First-principles data

compound	symmetry	case	method	remark	highest Γ-point phonon frequency [cm^-1]	lab value
VSb$_{2}$	I4/mcm	-3% biaxial strain in the (110) plane, other dimensions held	PET-OMat-S (machine-learned potential)	without LO-TO splitting	283	-
MgCd$_{2}$Zn$_{2}$O$_{5}$	R3m	+2% biaxial strain in the (10-10) plane, other dimensions held	GGA-PBEsol	without LO-TO splitting	567	-
Ga$_{4}$BSb$_{5}$	R3m	-	GGA-PBEsol	without LO-TO splitting	535	-
Y4AgAl3	I4/mmm	-	PET-OMat-S (machine-learned potential)	without LO-TO splitting	258	-
Ca$_{4}$Au$_{4}$Bi$_{3}$As	Imm2	-	PET-OMat-S (machine-learned potential)	without LO-TO splitting	196	-
IrO2	Pa-3	-	PET-OMAD-S (machine-learned potential)	without LO-TO splitting	698	IrO2 (rutile, P42/mnm): highest zone-centre phonon = 752 cm⁻¹ (A1g, highest of Raman-active modes only, Raman scattering)
Na$_{2}$Ba$_{2}$BiSb	P$\bar{4}$m2	-	r²SCAN	without LO-TO splitting	146	-
Ti$_{4}$NO	P2/m	-	r²SCAN	without LO-TO splitting	571	-
ZrAgGa$_{2}$	P4/mmm	at 6 GPa	GGA-PBEsol	without LO-TO splitting	244	-
WNi$_{2}$	Immm	+1% biaxial strain in the (001) plane	GGA-PBEsol	without LO-TO splitting	272	-
monoclinic KRbIn2As2O	Cm	+0.75% shear, axes [010] and [100]	GGA-PBEsol	without LO-TO splitting	563	-
BaCu$_{2}$B$_{2}$	I4/mmm	-	GGA-PBEsol	without LO-TO splitting	534	-
Mn$_{2}$InGe	P4/mmm	-	GGA-PBEsol	without LO-TO splitting	232	-
Mg$_{2}$ScPd	F$\bar{4}$3m	-	GGA-PBEsol	without LO-TO splitting	292	-
Au2SnSb	R-3m	-	MACE-MPA-0 (machine-learned potential)	without LO-TO splitting	94	-
TaIrCoNi	I$\bar{4}$m2	-	MACE-MPA-0 (machine-learned potential)	without LO-TO splitting	190	-
Ta3FeRh2	P4/mmm	-	r²SCAN	without LO-TO splitting	197	-
CaF2-type NiSi$_{2}$	-	+1.2% biaxial strain in the (111) plane	DFT-LDA	without LO-TO splitting	337	-
ordered Hf$_{0.5}$Ti$_{0.5}$Ge$_{2}$	Amm2	-	HSE	without LO-TO splitting	261	-
Al$_{4}$NSb$_{3}$	I$\bar{4}$2m	-	MACE-MPA-0 (machine-learned potential)	without LO-TO splitting	504	-
TaCuCo4	F-43m	-	HSE	doubtful: the run may have ended in a false, metastable or unconverged electronic or spin state; without LO-TO splitting	384	-
BiSe$_{2}$	Ibam	-	HSE	without LO-TO splitting	162	-
Sn$_{2}$P$_{2}$Te$_{5}$	P$\bar{3}$m1	-	rVV10	without LO-TO splitting	223	-
Sr$_{2}$Au$_{2}$NiO$_{2}$Se$_{2}$	I4/mmm	-	r²SCAN	doubtful; without LO-TO splitting	430	-